Computed values

r2SCAN ΔSCF on r2SCAN+rVV10 geometries run on clean TiN(100), surface Ti atom (bonded to 5 N, and to N of the adsorbate; 0.1 Å above the adsorbate-free surface's top heavy atom; one of 4 alike) beside the adsorbed product of the step Hf(NMe2)3* → Hf(NMe2)2* + NMe2* (earlier: Hf(NMe2)4 dissociates at its bond to NMe2), coverage 0.86 × 10¹⁴ cm⁻² (remark: its lab check passed, but had no case like this; the program warned about the relaxation's electronic state; the product may have lower forms) finished: XPS chemical shift of Ti 2p3/2 from the substrate component = 0.13 eV, initial-state contribution to the substrate-referenced titanium 2p3/2 binding-energy shift = 0.19 eV, final-state component of the Ti 2p3/2 CLS (referenced to the substrate line) = -0.06 eV
RPBE ΔSCF on r2SCAN+rVV10 geometries run on bare C54-TiSi2(001), surface Ti atom (bonded to H and 7 Si, and to C of the adsorbate; level with the adsorbate-free surface's top heavy atom) beside intact adsorbed SiH3(NiPr2), coverage 0.64 per nm² (remark: its lab check passed, but had no case like this; the thin slab distorts; the surface is metastable, as it has a lower form; a bond of the surface opens) finished: XPS chemical shift of Ti 2p3/2 from the substrate component = 0.50 eV